Simulation summary

[r2SCAN] (112) CaPd2Si2 surface (space group #139): surface energy σ = 1.2 J/m²
[r2SCAN+rVV10] KI (space group Fm-3m), (210) surface: surface energy σ = 0.2 J/m²; vs experiment: KI (Fm-3m): surface energy 0.139 J/m² ((001) face, extrapolated to 0 K, cleavage or contact angle)
[r2SCAN] (311) cubic boron arsenide surface (remark: may be polar): surface energy σ = 1.6 J/m²
[r2SCAN] (110) calcium hydride surface (space group #225): surface energy σ = 0.6 J/m²